Simulation summary

crystal & space group & theory & effective mass of electrons [m_0] \\
\hline
Sr₂AsBr & R3̄m & HISS & 0.28 \\
La₂GeBr₂ & P3̄m1 & rev-vdW-DF2 & 0.31 \\